DFT results

nickel gallium chromium oxide (NiGaCrO₄) (No. 91)
functional: r2SCAN+U
computed E_g (direct): 3.32 eV
computed band gap with SOC: 3.25 eV

rubidium palladium arsenide (RbPd₄As₂) (No. 65)
functional: r²SCAN
bulk modulus B_0: 50 GPa

barium calcium oxide (Ba₂CaO₃) (No. 164), Pᵢ center
functional: r²SCAN
remark: may include the filling of a band, with the framework broken
P–host binding energy for a single guest atom: -2.81 eV

Y3Ni (Pnma), (021) surface
functional: r²SCAN
E_surf: 1.14 J m⁻²

barium vanadium tungsten oxide (Ba₇VW₈O₃₂) (No. 1)
functional: B3LYP
remark: the magnetic order is undecided
maximum local magnetic moment: 2.27 μB
magnetisation μ_0M: 0.04 T

AlSb₂Se₂Cl₄ (No. 2)
functional: HSE06
computed E_g (direct): 1.75 eV

Ta6TeSe2 (C2/m)
functional: r2SCAN+D4
E_form: -0.44 eV/atom

Zr₂CH (No. 156)
functional: r²SCAN
E_form: -0.82 eV/atom

P2Te2O9 (Cc), (13-1) surface
functional: r²SCAN
E_surf: 0.68 J m⁻²

ZrNbAl6 (P4/mmm), interstitial S
functional: r²SCAN
lattice volume expansion due to a single sulfur interstitial: 14.0 Å³
change in total magnetization of the cell upon insertion of one S atom: 0.00 μB

monticellite (calcium magnesium orthosilicate)
functional: HSE06
computed energy gap: 6.55 eV

Rb5DyO4 (Pbca)
functional: a learned potential, on slabs that it relaxed and DFT didn't
average surface energy of the equilibrium crystal shape from slabs relaxed with a machine-learned potential rather than DFT: 0.40 J m⁻²
Wulff area fraction of the main facet family from slabs relaxed with a machine-learning potential but not with DFT: 68 %
flatness of the Wulff construction from slabs optimized with a machine-learned interatomic potential and not with DFT: 1.13
Wulff shape elongation (MLIP-relaxed slabs, no DFT relaxation): 1.01
sphericity of the equilibrium crystal shape from slabs relaxed with a machine-learning potential rather than DFT: 0.916

thallium lead telluride (Tl₄PbTe₃) (No. 140)
functional: the study of doping limits (r2SCAN+rVV10, against HSE06's band edges)
n-type Fermi-level pinning position below the conduction band edge: 0.11 eV
E_pin(p-type) − E_VBM: -0.47 eV

yttrium iridium oxide (Y₃IrO) (No. 63), (001) surface
functional: r²SCAN
E_vac − E_F: 2.85 eV

(0001)-oriented MnAs₂Se₄ surface (No. 166)
functional: r2SCAN+rVV10
IP: 5.08 eV

CrSn₈Ge₇F₄₈ (No. 69)
functional: r2SCAN0
remark: the magnetic order is undecided
maximum local magnetic moment: 1.63 μB
magnetisation μ_0M: 0.02 T